Computed values

r²SCAN gives an extra Mo atom in amorphous Ta2O5 (charge +3, mean over cells' lowest sites) (remark: this method missed its lab check; a learned potential made the glass) a separation of the molybdenum atom from its closest neighbor of 2.01 angstrom. transition-state theory on optB88-vdW//r2SCAN+rVV10 gives (cyclopentadienyl)trimethoxohafnium adsorbed on a full inhibitor layer of aniline (bound by aniline → C6H6N* + ½ H2; 1.9 per nm²), less one molecule per cell, on Ru(0001) (clean surface) (1.57 nm² cell, gas at 10 Pa) (remark: not checked against measurements; with estimated vibrations) a log10 of the equilibrium fractional coverage of the molecular (non-dissociated) precursor state at 250 °C, ignoring its reactions of -3.3. transition-state theory on RPBE//r2SCAN+rVV10 predicts that the etch step CH3F(g) → CH3 (on 3 Cu) + F (on 3 Cu) (CH3F breaking its C-F bond) on bare Cu(111) (0.88 nm² cell) (remark: not checked against measurements) has a log10 of the reaction rate per free site (s⁻¹) from the gas at 1 Torr and 25 °C of -23.7, a log10 of the reaction rate per free site (s⁻¹) from the gas at 1 Torr and 250 °C of -11.8 and a log10 of the reaction rate per free site (s⁻¹) from the gas at 1 Torr and 600 °C of -5.1. HISS gives a Si dangling bond with three Si back-bonds near the SiO₂/Si₀.₇₅Ge₀.₂₅(001) interface, the Si₀.₇₅Ge₀.₂₅ strained to Si (0.8 Å into the Si0.75Ge0.25 from interface 2) (remark: one site in one model; shallow levels aren't counted) a lowest-energy charge state with the Fermi level at the Si₀.₇₅Ge₀.₂₅ valence band edge of 0.00 e and a stable charge state for the Fermi level at the Si₀.₇₅Ge₀.₂₅ conduction band minimum of -1 e. RPBE//rev-vdW-DF2 predicts that the decomposition of CHCCH* to CHC* + CH* on the Si-terminated (101̄1) facet of hexagonal-phase MoSi₂ (remark: not checked against measurements) has a ΔEr (each adsorbed species calculated separately) of 0.48 eV. RPBE//rev-vdW-DF2 predicts that SiH₂F* ⟶ SiHF* + H* at the Si-terminated (011) facet of PtSi (lattice constants b < a < c) has an ETS − EIS, with the adsorbed reactant as initial state of 0.65 eV. r2SCAN with semicore states gives a Zn atom (bonded to 5 O at 2.01 to 2.25 Å) in amorphous In-Ga-Zn oxide (In:Ga:Zn = 5:1:3) (defect-free, quenched sample 3) (remark: such values missed their lab check; a learned potential made the glass) a QCC C_Q for Zn-67 of -11.0 MHz. ωB97M-V//ωB97X-D3(BJ) predicts that the gas-phase dissociation AlH(OtBu) → Al(OtBu) + H (remark: not checked against measurements) has a bond dissociation energy at 0 K of 1.28 eV. HSE06 + a hydrogenic model with r2SCAN's band mass predicts that Ge replacing In (Ge_{In}) in zinc-blende InSb in No. 216 (remark: an unsure finite-size correction; spin-orbit coupling matters here, and is left out; this method missed its lab check) has an E(1+/0) - E_VBM of 0.36 eV and an E_CBM - E(1+/0) of 0.00 eV. HSE06 on r2SCAN geometries gives an O atom (bonded to 2 In and 1 Ga at 1.93 to 2.19 Å) in amorphous InGaZnO4 (defect-free, quenched sample 4) (remark: such values missed their lab check; a learned potential made the glass) a ¹⁷O NMR quadrupolar coupling parameter C_Q of 4.40 MHz. GGA-PBEsol predicts that the Σ39 (752)[-111] symmetric tilt grain boundary in fcc Rh (remark: the same calculation in r2SCAN missed its lab check) has a grain boundary energy of 1.747 J/m^2. GGA-PBEsol gives vacancy-compensated Ba-doped Hf₀.₂₅Zr₀.₇₅O₂ (monoclinic, P21/c) with 6.25% Ba on cation sites and 3.12% vacancies on O sites (stress-free, one quasi-random Zr23Hf7Ba2O62 cell) (remark: not checked against measurements) a smallest pseudocubic lattice constant of 5.105 angstrom, a middle pseudocubic lattice parameter of 5.266 angstrom and a longest edge of the pseudocubic cell of 5.295 angstrom. harmonic transition-state theory on rev-vdW-DF2 predicts that TiF₄* → TiF₃* + F* on N/Ti-terminated TiN(100) (remark: this method missed its lab check on barriers) has a log10 of the forward rate constant in s⁻¹ at 200 °C of -7.6, a log10 of the forward rate constant in s⁻¹ at 300 °C of -3.9, a log10 of the forward rate constant in s⁻¹ at 400 °C of -1.3, a log10 of the site-normalized backward rate constant in s⁻¹ at unit coverages, 300 °C of 5.8 and a log₁₀ of the surface reaction probability per collision from the gas phase at 300 °C of 0.0. r2SCAN+rVV10 predicts that a vacancy of Hf in free-standing monolayer 1T-HfS2 (remark: depends on the cell's size; not checked against measurements) has a neutral formation energy referenced to hcp Hf of 7.92 eV, a ΔEf, neutral charge state, Hf-rich conditions of 7.92 eV and a ΔEf, neutral charge state, S-rich conditions of 2.71 eV. r2SCAN + T-matrix and Boltzmann transport gives interstitial P (Pᵢ) in zinc-blende Ge₀.₅Si₀.₅ (ordered model, charge +1, no free-carrier scattering) (remark: this method missed its lab check on dopants that give free carriers; the real, disordered material conducts heat much less well; rough, as an atom is too loosely held to be harmonic) a κL at 300 K with 1 × 10¹⁷ defects/cm³ of 127 W m⁻¹ K⁻¹, a 300 K lattice thermal conductivity at a defect density of 1E18 cm-3 of 124 W m⁻¹ K⁻¹, a phonon thermal conductivity at 300 K and a defect density of 1 × 10¹⁹ cm⁻³ of 102 W m⁻¹ K⁻¹, a lattice heat conductivity for 1 × 10²⁰ defects per cubic centimetre at 300 K of 52.1 W m⁻¹ K⁻¹ and a phonon thermal conductivity at 300 K and a defect density of 1 × 10²¹ cm⁻³ of 22.6 W m⁻¹ K⁻¹. ωB97M-V/SMD//B3LYP-D4 predicts that the breaking of the Y-O bond in a cluster model of Y₂O₃, YCl₂(H₂O)-OY(OH)₂(H₂O), by aqueous H₂O₂ along a pathway that preserves the latter's O-O bond (3 further explicit waters, etchant at 1 mol/L, a path on which the metal first binds the new group) (remark: this method missed its lab check; includes the metal's uptake of water; the metal may hold too few waters; forms with a further bridge, which can be much lower, were left out) has a free energy of the Y–O bond-breaking transition state TS4 relative to the isolated reactants at 25 °C of -54.1 kJ mol⁻¹ and a Gibbs free energy change from the separated reactants to the product complex at 25 °C of -64.4 kJ mol⁻¹. r2SCAN ΔSCF on r2SCAN+rVV10 geometries predicts that a Bi atom (bonded to 3 Cl) of gaseous bismuth trichloride (BiCl3) (isolated molecule) (remark: its lab check passed, but lacked some of these elements; its calibration, in a metal, may not carry over) has a Bi 4f7/2 BE (vs. E_vac, one-point calibration to experiment) of 166.71 eV. r²SCAN predicts that Mg replacing In, plus added H, near the interface of an amorphous Al₂O₃ layer on amorphous In₃GaZn₂O₈ (2.4 Å into the amorphous In3GaZn2O8 from interface 1) (remark: one site in one model; not checked against measurements) has an E_reaction (passivation, H₂ reservoir) at EF = E_midgap of amorphous In₃GaZn₂O₈, negative for exothermic of -2.41 eV. LAK on r2SCAN geometries predicts that a Ga atom (bonded to 4 O at 1.80 to 1.97 Å) in In-Ga-Zn oxide (amorphous, 2:1:1 metal atomic ratio) (defect-free, quenched sample 2) (remark: such values missed their lab check; a learned potential made the glass) has a ⁷¹Ga quadrupole coupling constant (C_Q) of -27.7 MHz. harmonic transition-state theory on RPBE//rev-vdW-DF2 gives the reaction Cu(hfac)2* → Cu(hfac)* + hfac* on Al-terminated θ-CuAl2(001) precovered with 1.1 hfac per nm² (1.83 nm² cell, hfac: hexafluoroacetylacetonate) (remark: the surface itself rearranges; the layer rearranges into a higher form than its reference, and a lower one may exist; only an estimate, as no saddle converged; may be too fast, as any rise to the separated fragments isn't counted) a log10 of the forward rate constant in s⁻¹ at 200 °C of 11.1, a log10 of the forward rate constant in s⁻¹ at 300 °C of 11.3 and a log10 of the forward rate constant in s⁻¹ at 400 °C of 11.4. ωB97M-V/SMD//B3LYP-D4 gives the aqueous cleavage of the Si-N bond of Si(OPO(OH)2)(OH)2-NHSiH3 (a cluster model of nitride in phosphoric acid) by water (helped by H3PO4) (3 further explicit waters, etchant at 1 mol/L, associative path) (remark: this method missed its lab check; ωB97M-V's Si-N barriers are far below those from measured etch rates) a free energy of activation ΔG_act (25 °C, max. rise from reactants or any prior minimum) of 16.8 kJ mol⁻¹, a log10 of the reaction rate per bond in 1/s from the Eyring equation at 25 °C with 1 M etchant of 9.8 and a log_10 of the per-bond second-order Eyring rate constant (M⁻¹ s⁻¹) at 25 °C in the dilute limit of 9.8. PBEsol on HSE06 geometries gives interstitial Al (Alᵢ) in α-Al₂O₃ (charge 0, spin 1/2, about C3 symmetry, nucleus: Al with 3 O at 1.80 Å and 1 Al at 2.24 Å, part of the defect, 2.42 Å from the atom with the most spin) (remark: the state is in doubt; the isotropic part lacks core polarization) a ²⁷Al isotropic hyperfine coupling constant of 333 MHz and a b(²⁷Al) = (A∥ − A_iso)/2 of 45.9 MHz. r²SCAN predicts that a free-standing 1.34 nm diameter [110] nanowire of Nb in Im-3m (36 atoms per repeat) has a N_broken/N_bulk for bonds no longer than 3.45 Å in the ideal cut of 22 % and an undercoordinated atom fraction (as cut, before relaxation) of 67 %. ωB97M-V//ωB97X-D3(BJ) predicts that the gas-phase dissociative electron attachment e⁻ + Cp → C5H4⁻ (SMILES [C]1C=CC=C1) + H (parent molecule: cyclopentadienyl radical) (remark: not checked against measurements) has a 0 K thermochemical limit for the reaction of 3.13 eV.